Computed values

1. clean W(110) surface, surface W atom (bonded to 10 W, and to 2 C of the adsorbate; level with the adsorbate-free surface's top heavy atom; one of 2 alike) beside intact adsorbed RuCp2, at a coverage of 0.88/nm²: r2SCAN+rVV10 (remark: partly dissociated, with a bond stretched by over 18%) shortest bond length W-W 2.69 Å, longest bond length W-W 3.19 Å, shortest bond length W-C (to the adsorbate) 2.24 Å, longest bond length W-C (to the adsorbate) 2.36 Å